Computed values

When the O interstitial at the coincidence-lattice interface between Si-terminated CoSi2(111) and Ti(0001) (A = 0.86 nm² per solute, coincidence lattice of 7:12 surface meshes, azimuthal rotation 10.9°, Ti strained by -2.2% and -2.2%) is calculated with r2SCAN (remark: this method missed its lab check; an idealized interface, with no sites tried inside the Ti; the partner has distorted; the fracture surfaces are metastable; the host has moments that may be an artifact; the interface was relaxed in a higher electronic state; the conductor would break within itself first), the Rice-Wang change in the work of separation per solute atom (negative if embrittling) (solute on the Ti fracture surface) is -0.10 eV and the change in the work of separation per area (solute on the Ti fracture surface) is -0.02 J/m².

We ran r2SCAN on r2SCAN+rVV10 geometries on intact adsorbed MeSH on Ir(111), with a quarter layer of O in fcc hollows (2×2) (coverage 0.98 per nm²) and found that its work function with the adsorbate is 4.74 eV.

When Ni(CO)4 adsorbed on the Ni (111) facet is calculated with r2SCAN+rVV10//rev-vdW-DF2 (remark: the same calculation in rev-vdW-DF2 missed its lab check on binding energies; some starts fell apart, so it may be short-lived), the harmonic free energy of adsorption at 10 Pa (200 °C) is -1.78 eV, the harmonic free energy of adsorption at 10 Pa (300 °C) is -1.51 eV and the harmonic free energy of adsorption at 10 Pa (400 °C) is -1.25 eV.

When the gas-phase dissociative electron attachment e⁻ + Sc(SiMe3)Cl2 → ScCl2⁻ + SiMe3 is calculated with ωB97M-V//ωB97X-D3(BJ) (remark: not checked against measurements), the thermochemical threshold energy at 0 K is 0.70 eV.